Compound  Symmetry  Case  experimental value  Functional  Result
chalcopyrite ZnSiAs2  -  substitutional tin on the silicon site, 1 out of 8  -  DFT-PBEsol  energy at which optical absorption first reaches 10 per micrometre 1.831 eV; optical reflectivity at a wavelength of 589 nm 44.92 %; index of refraction n for 589 nm light 4.761; extinction coefficient k at 589 nm 1.178; index of refraction n for 193 nm light 1.190; extinction coefficient k at 193 nm 2.528
Ga3AlAs3Sb  Cm  -  -  SCAN0  energy at which optical absorption first reaches 10 per micrometre 3.024 eV; optical reflectivity at a wavelength of 589 nm 29.41 %; index of refraction n for 589 nm light 3.367; extinction coefficient k at 589 nm 0.096; index of refraction n for 193 nm light 1.851; extinction coefficient k at 193 nm 2.944
NaLiMg4In2Se8  Pm  -  -  DFT-HSE06  energy at which optical absorption first reaches 10 per micrometre 3.533 eV; optical reflectivity at a wavelength of 589 nm 15.97 %; index of refraction n for 589 nm light 2.331; extinction coefficient k at 589 nm 0.008; index of refraction n for 193 nm light 2.589; extinction coefficient k at 193 nm 1.449
TlKS  Pnma  -  -  MN12-SX  energy at which optical absorption first reaches 10 per micrometre 3.080 eV; optical reflectivity at a wavelength of 589 nm 20.18 %; index of refraction n for 589 nm light 2.631; extinction coefficient k at 589 nm 0.008; index of refraction n for 193 nm light 1.033; extinction coefficient k at 193 nm 1.697
Li2ZnSiS4  C2  -  -  DD-RSH-CAM  energy at which optical absorption first reaches 10 per micrometre 5.851 eV; optical reflectivity at a wavelength of 589 nm 13.56 %; index of refraction n for 589 nm light 2.166; extinction coefficient k at 589 nm 0.000; index of refraction n for 193 nm light 3.520; extinction coefficient k at 193 nm 0.749
2H-SiC  -  substitutional germanium on the silicon site, 1 out of 24  -  DFT-r2SCAN  energy at which optical absorption first reaches 10 per micrometre 5.331 eV; optical reflectivity at a wavelength of 589 nm 20.46 %; index of refraction n for 589 nm light 2.652; extinction coefficient k at 589 nm 0.000; index of refraction n for 193 nm light 4.317; extinction coefficient k at 193 nm 1.442
Sb2OS2  Cmc21  -  Sb2OS2 (kermesite, P-1): refractive index 2.75 (at 589 nm, anisotropic crystal)  DFT-HSE06  energy at which optical absorption first reaches 10 per micrometre 2.280 eV; optical reflectivity at a wavelength of 589 nm 35.19 %; index of refraction n for 589 nm light 3.904; extinction coefficient k at 589 nm 0.207; index of refraction n for 193 nm light 1.445; extinction coefficient k at 193 nm 2.168
Mg4ZnSTeSe3  P1  -  -  DFT-r2SCAN  energy at which optical absorption first reaches 10 per micrometre 4.073 eV; optical reflectivity at a wavelength of 589 nm 16.21 %; index of refraction n for 589 nm light 2.348; extinction coefficient k at 589 nm 0.000; index of refraction n for 193 nm light 2.122; extinction coefficient k at 193 nm 1.755
Mg2AgGaS4  Fmm2  -  -  DFT-HSE06  energy at which optical absorption first reaches 10 per micrometre 4.427 eV; optical reflectivity at a wavelength of 589 nm 14.03 %; index of refraction n for 589 nm light 2.198; extinction coefficient k at 589 nm 0.000; index of refraction n for 193 nm light 2.652; extinction coefficient k at 193 nm 0.931
Ga5BAs6  Pm  -  -  DFT-PBEsol  energy at which optical absorption first reaches 10 per micrometre 1.825 eV; optical reflectivity at a wavelength of 589 nm 41.76 %; index of refraction n for 589 nm light 4.440; extinction coefficient k at 589 nm 0.950; index of refraction n for 193 nm light 1.168; extinction coefficient k at 193 nm 2.664
In2AlPAs2  Pm  -  -  TPSSh  energy at which optical absorption first reaches 10 per micrometre 2.505 eV; optical reflectivity at a wavelength of 589 nm 31.58 %; index of refraction n for 589 nm light 3.542; extinction coefficient k at 589 nm 0.279; index of refraction n for 193 nm light 1.574; extinction coefficient k at 193 nm 2.591
Ba3As2S8  P-3m1  -  -  DFT-PBEsol  energy at which optical absorption first reaches 10 per micrometre 2.798 eV; optical reflectivity at a wavelength of 589 nm 23.24 %; index of refraction n for 589 nm light 2.844; extinction coefficient k at 589 nm 0.210; index of refraction n for 193 nm light 1.981; extinction coefficient k at 193 nm 2.183
CaHF  F-43m  -  -  DFT-HSE06  energy at which optical absorption first reaches 10 per micrometre 6.567 eV; optical reflectivity at a wavelength of 589 nm 5.347 %; index of refraction n for 589 nm light 1.602; extinction coefficient k at 589 nm 0.000; index of refraction n for 193 nm light 2.186; extinction coefficient k at 193 nm 0.009
Pb8Se3Te2S3  P2/m  -  -  HSE12  energy at which optical absorption first reaches 10 per micrometre 1.835 eV; optical reflectivity at a wavelength of 589 nm 47.45 %; index of refraction n for 589 nm light 5.267; extinction coefficient k at 589 nm 0.901; index of refraction n for 193 nm light 0.780; extinction coefficient k at 193 nm 1.588
PbTa2V2O11  R-3m  -  -  DFT-PBEsol  energy at which optical absorption first reaches 10 per micrometre 3.239 eV; optical reflectivity at a wavelength of 589 nm 18.71 %; index of refraction n for 589 nm light 2.525; extinction coefficient k at 589 nm 0.000; index of refraction n for 193 nm light 1.832; extinction coefficient k at 193 nm 1.469
LaYSc2O8  Cm  -  -  DFT-r2SCAN  energy at which optical absorption first reaches 10 per micrometre 4.434 eV; optical reflectivity at a wavelength of 589 nm 13.37 %; index of refraction n for 589 nm light 2.153; extinction coefficient k at 589 nm 0.000; index of refraction n for 193 nm light 2.406; extinction coefficient k at 193 nm 0.966
InGaS3  Cc  -  -  DFT-PBEsol  energy at which optical absorption first reaches 10 per micrometre 2.907 eV; optical reflectivity at a wavelength of 589 nm 24.04 %; index of refraction n for 589 nm light 2.917; extinction coefficient k at 589 nm 0.129; index of refraction n for 193 nm light 2.267; extinction coefficient k at 193 nm 1.936
SrCaAg4Ge2S8  P222  -  -  EV93  energy at which optical absorption first reaches 10 per micrometre 2.851 eV; optical reflectivity at a wavelength of 589 nm 22.18 %; index of refraction n for 589 nm light 2.780; extinction coefficient k at 589 nm 0.021; index of refraction n for 193 nm light 2.225; extinction coefficient k at 193 nm 1.698
La4Cu4S7O  R3m  -  -  DFT-PBEsol  energy at which optical absorption first reaches 10 per micrometre 1.677 eV; optical reflectivity at a wavelength of 589 nm 19.79 %; index of refraction n for 589 nm light 2.508; extinction coefficient k at 589 nm 0.450; index of refraction n for 193 nm light 2.049; extinction coefficient k at 193 nm 1.523
AgLiCdSiSeS3  P1  -  -  DFT-PBEsol  energy at which optical absorption first reaches 10 per micrometre 2.858 eV; optical reflectivity at a wavelength of 589 nm 23.13 %; index of refraction n for 589 nm light 2.848; extinction coefficient k at 589 nm 0.120; index of refraction n for 193 nm light 2.294; extinction coefficient k at 193 nm 1.697
Fe2Ge8As3P5  P1  -  -  DFT-r2SCAN  energy at which optical absorption first reaches 10 per micrometre 1.774 eV; optical reflectivity at a wavelength of 589 nm 47.92 %; index of refraction n for 589 nm light 5.278; index of refraction n for 193 nm light 1.399; extinction coefficient k at 193 nm 3.006
Cs2NiBrCl5  I4mm  -  -  DFT-r2SCAN  energy at which optical absorption first reaches 10 per micrometre 1.387 eV; optical reflectivity at a wavelength of 589 nm 7.080 %; index of refraction n for 589 nm light 1.344; index of refraction n for 193 nm light 1.747; extinction coefficient k at 193 nm 0.001
Ba3P2S8  P-3m1  -  -  PBE0-1/3  energy at which optical absorption first reaches 10 per micrometre 5.654 eV; optical reflectivity at a wavelength of 589 nm 12.85 %; index of refraction n for 589 nm light 2.118; extinction coefficient k at 589 nm 0.000; index of refraction n for 193 nm light 2.848; extinction coefficient k at 193 nm 0.760
CsHg2TlTe4  I222  -  -  DFT-HSE06  energy at which optical absorption first reaches 10 per micrometre 2.215 eV; optical reflectivity at a wavelength of 589 nm 31.57 %; index of refraction n for 589 nm light 3.556; extinction coefficient k at 589 nm 0.172; index of refraction n for 193 nm light 1.773; extinction coefficient k at 193 nm 1.631
Zn3P2O8  P-1  -  -  DFT-r2SCAN  energy at which optical absorption first reaches 10 per micrometre 6.120 eV; optical reflectivity at a wavelength of 589 nm 7.366 %; index of refraction n for 589 nm light 1.745; extinction coefficient k at 589 nm 0.000; index of refraction n for 193 nm light 2.068; extinction coefficient k at 193 nm 0.205
GaAl5Sb6  Pmm2  -  -  DFT-r2SCAN  energy at which optical absorption first reaches 10 per micrometre 2.158 eV; optical reflectivity at a wavelength of 589 nm 39.10 %; index of refraction n for 589 nm light 4.309; extinction coefficient k at 589 nm 0.347; index of refraction n for 193 nm light 0.744; extinction coefficient k at 193 nm 2.259
Mg3SnSTe3  Cm  -  -  DFT-r2SCAN  energy at which optical absorption first reaches 10 per micrometre 1.814 eV; optical reflectivity at a wavelength of 589 nm 39.56 %; index of refraction n for 589 nm light 3.814; extinction coefficient k at 589 nm 1.438; index of refraction n for 193 nm light 1.733; extinction coefficient k at 193 nm 2.237
Ag2CdSnTe2SSe  P1  -  -  DFT-HSE06  energy at which optical absorption first reaches 10 per micrometre 2.082 eV; optical reflectivity at a wavelength of 589 nm 25.21 %; index of refraction n for 589 nm light 2.925; extinction coefficient k at 589 nm 0.488; index of refraction n for 193 nm light 2.054; extinction coefficient k at 193 nm 1.826
KTl2AgH4  Imm2  -  -  DFT-HSE06  energy at which optical absorption first reaches 10 per micrometre 2.768 eV; optical reflectivity at a wavelength of 589 nm 23.62 %; extinction coefficient k at 589 nm 0.050; index of refraction n for 193 nm light 1.179; extinction coefficient k at 193 nm 1.429
SiO2  Ibam  -  SiO2 (amorphous, vitreous silica): refractive index 1.45  DFT-PBEsol  energy at which optical absorption first reaches 10 per micrometre 7.595 eV; optical reflectivity at a wavelength of 589 nm 5.137 %; index of refraction n for 589 nm light 1.586; extinction coefficient k at 589 nm 0.000; index of refraction n for 193 nm light 1.790; extinction coefficient k at 193 nm 0.002
Al5InGa6O18  P1  -  -  HSEsol  energy at which optical absorption first reaches 10 per micrometre 5.804 eV; optical reflectivity at a wavelength of 589 nm 6.153 %; index of refraction n for 589 nm light 1.660; extinction coefficient k at 589 nm 0.000; index of refraction n for 193 nm light 1.891; extinction coefficient k at 193 nm 0.237
VSe2H  R3m  -  -  r²SCAN+D3(BJ)  energy at which optical absorption first reaches 10 per micrometre 1.904 eV; optical reflectivity at a wavelength of 589 nm 50.10 %; index of refraction n for 589 nm light 5.494; extinction coefficient k at 589 nm 1.366; index of refraction n for 193 nm light 1.129; extinction coefficient k at 193 nm 1.742